First-principles data

compound	symmetry	system	method	remark	result
RuIr<sub>5</sub>	Cmmm	biaxially strained by +1% in the (001) plane	PBEsol	-	lowest optical phonon frequency at Γ (imaginary shown as negative) 118.8 cm^-1
Rb<sub>2</sub>PdS<sub>2</sub>	Immm	-	PBEsol	without LO-TO splitting	highest Γ-point phonon frequency 319 cm^-1
PtNi<sub>2</sub>Si<sub>4</sub>	R-3m	under 3 GPa	r2SCAN+rVV10+SOC	-	DOS within ~0.2 eV of E<sub>F</sub> 0.252 states/eV per atom
NaTlO<sub>2</sub>	R3m	-	PET-OMAD-S (machine-learned potential)	-	c<sub>11</sub> 153.6 GPa; c<sub>12</sub> 64.85 GPa; c<sub>13</sub> 27.90 GPa; c<sub>33</sub> 146.3 GPa; c<sub>44</sub> -4.07 GPa
BaSrPtBr	P2<sub>1</sub>/m	-	MACE-MPA-0 (machine-learned potential)	-	lowest optical phonon frequency at Γ (imaginary shown as negative) 39.49 cm^-1
MgZnTe<sub>2</sub>	P-4m2	biaxially strained by -0.75% in the (001) plane	r2SCAN	without LO-TO splitting	highest Γ-point phonon frequency 305 cm^-1
AgPS<sub>3</sub>	Immm	-	PET-OMAD-S (machine-learned potential)	-	ΔH<sub>f</sub> 0.0 eV/atom
PtSeTe	P-3m1	uniaxial [1-100] strain of -2.25%	PBEsol	-	DOS within ~0.2 eV of E<sub>F</sub> 0.410 states/eV per atom
W<sub>2</sub>N	P6<sub>3</sub>/mmc	biaxially strained by +3% in the (10-10) plane	LDA	-	DOS within ~0.2 eV of E<sub>F</sub> 0.570 states/eV per atom; strain energy 37.57 meV atom⁻¹; average in-plane stress (tensile positive) 16.68 GPa
InGa4P2As3	R3m	+2.4% biaxial strain in the (0001) plane	MACE-MPA-0 (machine-learned potential)	-	strain energy 11.47 meV atom⁻¹; average in-plane stress (tensile positive) 3.094 GPa
In<sub>4</sub>GaAs<sub>5</sub>	I-4	-	PBEsol	-	average volume per atom 27 Å³ per atom
CeHCl<sub>2</sub>	P6<sub>3</sub>/mmc	-	TM	-	DOS within ~0.2 eV of E<sub>F</sub> 1.482 states/eV per atom; spin polarization ratio near the Fermi energy 100 %; largest atomic spin magnetic moment 0.967 Bohr magnetons
CrAu<sub>2</sub>	P6<sub>3</sub>/mmc	-	HSE06	not the ground state	lowest optical phonon frequency at Γ (imaginary shown as negative) 33.50 cm^-1
KHI<sub>2</sub>	R-3m	-	HSE06	without LO-TO splitting	highest Γ-point phonon frequency 603 cm^-1
In<sub>3</sub>GaAl<sub>2</sub>As<sub>6</sub>	P3m1	-	PBEsol	-	lowest optical phonon frequency at Γ (imaginary shown as negative) 30.22 cm^-1; mean κ<sub>lat</sub> (T = 300 K) 12.77 W/m-K; lattice contribution to the thermal conductivity normal to the c axis at room temperature 15.16 W/m-K; average κ<sub>L</sub> at room temperature (isotopically pure) 12.81 W/m-K
Sr<sub>3</sub>Ca<sub>3</sub>Pt<sub>3</sub>AgAu<sub>2</sub>	C2	-	r2SCAN+D3(BJ)	-	DOS within ~0.4 eV of E<sub>F</sub> 0.370 states/eV per atom; alloy formation enthalpy from the Amm2 parent compounds SrCaPtAu and SrCaPtAg -0.924 meV atom⁻¹
InGa3As4	I-42m	at 3 GPa	r2SCAN	without LO-TO splitting	highest Γ-point phonon frequency 282 cm^-1
ZrTi<sub>3</sub>N<sub>4</sub>	Pmmm	-	r2SCAN	-	DOS within ~0.2 eV of E<sub>F</sub> 0.389 states/eV per atom
Sr2TiSnO6	I4/m	-	rigid-ion Morse (force field)	doubtful: the cell and its end members may not have kept one structure	alloy formation enthalpy from the I4/mcm parent compounds SrTiO<sub>3</sub> and SrSnO<sub>3</sub> -0.933 meV atom⁻¹
YGaO2S	P4mm	-	PBEsol	-	effective mass of electrons 0.25 m_e
η-Ti3N2	R-3m	at 20 GPa	GFN1-xTB (tight binding)	without LO-TO splitting	highest Γ-point phonon frequency 475 cm^-1
Sc2BiTe	C2/m	-	optPBE-vdW	-	average volume per atom 27 Å³ per atom
MgZrIrIn	F-43m	(001) in-plane biaxial strain of +3%, no out-of-plane cell relaxation	PET-OMat-S (machine-learned potential)	-	lowest optical phonon frequency at Γ (imaginary shown as negative) 103.8 cm^-1
Be<sub>3</sub>Cd<sub>2</sub>Zn<sub>2</sub>Te<sub>7</sub>	R3m	-	r2SCAN	-	lowest optical phonon frequency at Γ (imaginary shown as negative) 22.48 cm^-1; mean κ<sub>lat</sub> (T = 300 K) 7.009 W/m-K; lattice contribution to the thermal conductivity normal to the c axis at room temperature 8.209 W/m-K; c-axis lattice thermal conductivity at room temperature 4.608 W/m-K; average κ<sub>L</sub> at room temperature (isotopically pure) 7.365 W/m-K